{"compound": "aqueous conversion of [FeF(H2O)5]⁺ (octahedral, quintet) to [FeF(H2O)4]⁺ (trigonal bipyramidal, quintet)", "system": "H₂O(l) used to balance the equation", "method": "PBE0-D3(BJ)/SMD//B3LYP-D4 with no outer waters", "remark": "not checked against measurements", "standard Gibbs energy change at 25 °C [kJ/mol]": 7.3}
{"compound": "the aqueous conversion of [CoCl(H2O)5]⁺ (octahedral, quartet) to [CoCl(H2O)4]⁺ (trigonal bipyramidal, quartet)", "system": "balanced by liquid water", "method": "ωB97M-V/SMD//B3LYP-D4 with no outer waters", "remark": "not checked against measurements", "standard Gibbs energy change at 25 °C [kJ/mol]": 13.5}
{"compound": "aqueous conversion of [Co(C2H7NO)(OH)(H2O)3]⁺ (octahedral, quartet, ligand bound by 1 alcohol OH and 1 amine N, protonated at coordinated alcohol O) to [Co(C2H7NO)(OH)(H2O)2]⁺ (trigonal bipyramidal, quartet, ligand bound by 1 alcohol OH and 1 amine N, protonated at coordinated alcohol O)", "system": "balanced by liquid water; ligand, in any protonation state: ethanolamine", "method": "LC-ωPBE-D3(BJ)/SMD//B3LYP-D4 with no outer waters", "remark": "not checked against measurements", "standard Gibbs energy change at 25 °C [kJ/mol]": -6.3}
{"compound": "aqueous conversion of [MoO2(C4H4O5)(H2O)2] (distorted octahedral, singlet, ligand bound by 1 alcohol O and 1 carboxyl O, protonated at carboxyl O) to [MoO2(C4H5O5)(OH)] (octahedral, singlet, ligand bound by 1 alcohol OH and 2 carboxyl O, protonated at carboxyl O and coordinated alcohol O)", "system": "balanced by liquid water; ligand, in any protonation state: L-malate", "method": "LC-ωPBE-D3(BJ)/SMD//B3LYP-D4 with no outer waters", "remark": "not checked against measurements", "standard Gibbs energy change at 25 °C [kJ/mol]": -11.0}
{"compound": "aqueous conversion of [WOF2(OH)(H2O)2] (distorted octahedral, doublet) to [WOF2(OH)(H2O)] (trigonal bipyramidal, doublet)", "system": "H₂O(l) used to balance the equation", "method": "LC-ωPBE-D3(BJ)/SMD//B3LYP-D4 with no outer waters", "remark": "not checked against measurements", "standard Gibbs energy change at 25 °C [kJ/mol]": 4.8}
{"compound": "aqueous conversion of [Hf(NO3)(OH)3(H2O)3] (capped octahedral, singlet, ligand bound by 1 O) to [Hf(NO3)(OH)3(H2O)] (octahedral, singlet, ligand bound by 2 O)", "system": "balanced by liquid water; ligand, in any protonation state: nitrate", "method": "ωB97M-V/SMD//B3LYP-D4 with no outer waters", "remark": "not checked against measurements", "standard Gibbs energy change at 25 °C [kJ/mol]": -16.5}
{"compound": "aqueous conversion of [CoF5(OH)]³⁻ (octahedral, quintet) to [CoF5(OH)]³⁻ (octahedral, singlet)", "method": "LC-ωPBE-D3(BJ)/SMD//B3LYP-D4 with no outer waters", "remark": "not checked against measurements; a species may have a lower form", "standard Gibbs energy change at 25 °C [kJ/mol]": 10.7}
{"compound": "aqueous conversion of [GaCl2(OH)(H2O)2] (trigonal bipyramidal, singlet) to [GaCl2(OH)(H2O)3] (octahedral, singlet)", "system": "H₂O(l) used to balance the equation", "method": "ωB97M-V/SMD//B3LYP-D4 with no outer waters", "remark": "not checked against measurements", "standard Gibbs energy change at 25 °C [kJ/mol]": 16.6}
{"compound": "aqueous conversion of [Zr(NO2)(OH)3(H2O)2] (distorted octahedral, singlet, ligand bound by 1 O) to [Zr(NO2)(OH)3(H2O)] (octahedral, singlet, ligand bound by 2 O)", "system": "balanced by liquid water; ligand, in any protonation state: nitrite", "method": "LC-ωPBE-D3(BJ)/SMD//B3LYP-D4 with no outer waters", "remark": "not checked against measurements", "standard Gibbs energy change at 25 °C [kJ/mol]": -3.7}
{"compound": "aqueous conversion of [Co(C2H7NO)2(H2O)2]²⁺ (octahedral, quartet, ligand bound by 2 alcohol OH and 2 amine N, protonated at coordinated alcohol O ×2) to [Co(C2H7NO)2(H2O)4]²⁺ (octahedral, quartet, ligand bound by 2 amine N, protonated at alcohol O ×2)", "system": "balanced by liquid water; ligand, in any protonation state: ethanolamine", "method": "ωB97M-V/SMD//B3LYP-D4 with no outer waters", "remark": "not checked against measurements", "standard Gibbs energy change at 25 °C [kJ/mol]": 43.9}
{"compound": "aqueous conversion of [In(C2H3O2)(H2O)5]²⁺ (octahedral, singlet, ligand bound by 1 carboxyl O) to [In(C2H3O2)(H2O)5]²⁺ (pentagonal bipyramidal, singlet, ligand bound by 2 carboxyl O)", "system": "ligand, in any protonation state: acetate", "method": "ωB97M-V/SMD//B3LYP-D4 with no outer waters", "remark": "not checked against measurements", "standard Gibbs energy change at 25 °C [kJ/mol]": -1.1}
{"compound": "the aqueous conversion of [ReOF5(H2O)] (pentagonal bipyramidal, singlet) to [ReOF5] (octahedral, singlet)", "system": "balanced by liquid water", "method": "ωB97M-V/SMD//B3LYP-D4 with no outer waters", "remark": "not checked against measurements", "standard Gibbs energy change at 25 °C [kJ/mol]": -3.4}
{"compound": "the aqueous conversion of [In(HCO3)(OH)(H2O)4]⁺ (octahedral, singlet, ligand bound by 1 O, protonated at O) to [In(HCO3)(OH)(H2O)5]⁺ (pentagonal bipyramidal, singlet, ligand bound by 1 O, protonated at O)", "system": "balanced by liquid water; ligand, in any protonation state: carbonate", "method": "r²SCAN-D4/SMD//B3LYP-D4 with no outer waters", "remark": "not checked against measurements", "standard Gibbs energy change at 25 °C [kJ/mol]": 15.7}
{"compound": "aqueous conversion of [Zn(NO3)(OH)(H2O)3] (distorted octahedral, singlet, ligand bound by 2 O) to [Zn(NO3)(OH)(H2O)4] (octahedral, singlet, ligand bound by 1 O)", "system": "balanced by liquid water; ligand, in any protonation state: nitrate", "method": "LC-ωPBE-D3(BJ)/SMD//B3LYP-D4 with no outer waters", "remark": "not checked against measurements", "standard Gibbs energy change at 25 °C [kJ/mol]": 13.4}
{"compound": "the aqueous conversion of [In(CHN4)(H2O)5]²⁺ (octahedral, singlet, ligand bound by 1 ring N) to [In(CHN4)(H2O)6]²⁺ (pentagonal bipyramidal, singlet, ligand bound by 1 ring N)", "system": "balanced by liquid water; ligand, in any protonation state: tetrazolate", "method": "ωB97M-V/SMD//B3LYP-D4 with no outer waters", "remark": "not checked against measurements", "standard Gibbs energy change at 25 °C [kJ/mol]": 10.2}
{"compound": "the aqueous conversion of [Mg(C2H3O2)(H2O)5]⁺ (octahedral, singlet, ligand bound by 1 carboxyl O) to [Mg(C2H3O2)(H2O)4]⁺ (octahedral, singlet, ligand bound by 2 carboxyl O)", "system": "balanced by liquid water; ligand, in any protonation state: acetate", "method": "r²SCAN-D4/SMD//B3LYP-D4 with no outer waters", "remark": "not checked against measurements", "standard Gibbs energy change at 25 °C [kJ/mol]": 9.1}